Calculated properties

Crystal	Case	Functional	Calculated band gap [eV]	expt.
monoclinic diarsenic tritelluride	+4.5% shear strain between [001] and [010]	HSE06+D3(BJ)	0.64	unstrained As2Te3 (monoclinic, C2/m): band gap 1.0 eV (0 K)